Computed values

Calculations on antipolar orthorhombic (Pbca) ZrO2 co-doped with 3.12 cat.% Zn and 3.12 cat.% W (fully relaxed, single Zr30ZnWO64 SQS) with r2SCAN+rVV10 yield a volume per cation of 33.46 Å3.